MgTe (space group Cmc21), neutral Mg vacancy, under +1.5% of biaxial strain in the (10-10) plane, 32-atom cell by MS2 => net spin magnetic moment per cell 2 Bohr magnetons, highest spin magnetic moment among all atomic sites 0.207 Bohr magnetons
ordered In₀.₂₅Al₀.₇₅P (space group #121), neutral In antisite on the Al site (In_Al) (site 1 of 2), 32-atom simulation cell, with respect to the elemental phases by PBEsol => formation energy E_f 0.81 eV
HfCo₂Si₂ (space group #139), (100) surface, 5.5 Å thick film by PBEsol => work function φ 4.62 eV
SnGe3 (space group R3m) by PBE => lattice parameter a 4.237 angstrom, c lattice constant 20.80 angstrom, mass per unit volume 5.184 g cm⁻³, mean nearest-neighbour distance 2.548 angstrom, shortest distance between non-H atoms 2.495 angstrom